First-principles data

Crystal & Symmetry & System & experiment & Functional & Remark & Result \\
\hline
Hg2SnPbAs4 & I-42m, no. 121 & in the Hg2SnGeAs4 lattice & - & DFT-r2SCAN & - & mean distance to the nearest neighbour 2.585 Å; mean distance from the Pb site to its 4 nearest neighbours 2.675 Å \\
Nb2Cr3Mo & R-3m & -0.5% biaxial strain in the (0001) plane & - & PET-OMat-S (machine-learned potential) & - & energy relative to the unstrained cell 0.607 meV/atom; mean in-plane stress, positive in tension -1.303 GPa \\
Mg3ZrTi2N6 & C2/m & - & - & DFT-PBEsol & - & formation energy -1.45 eV per atom \\
In2Al5As6Sb & R3m, no. 160 & - & - & PET-OMAD-S (machine-learned potential) & - & formation energy -0.30 eV per atom \\
CaCuIn2 & Cmcm, no. 63 & pressure: 1 GPa & - & DFT-r2SCAN & - & density of states within about 0.2 eV of the Fermi level 0.277 states/eV per atom \\
In2Al2PSb3 & R3m & on the lattice of In2Ga2PSb3 & - & DFT-r2SCAN & - & lowest optical phonon at the zone centre (negative if imaginary) 32.62 cm⁻¹ \\
Hg2Mg2Se3Te & P-4m2 & +0.8% biaxial strain in the (100) plane & - & PET-MAD-S 1.6 (machine-learned potential) & - & lowest optical phonon at the zone centre (negative if imaginary) 18.91 cm⁻¹ \\
CrSe & P63/mmc & - & density = 6.1 g/cm³, a = 3.69, c = 6.05 Å (NiAs type) & DFT-PBEsol & not the ground state & density 6.416 g/cm³; mean distance to the nearest neighbour 2.569 Å; lattice constant a 3.669 Å; lattice constant c 5.816 Å; mean distance from the Cr site to its 6 nearest neighbours 2.569 Å \\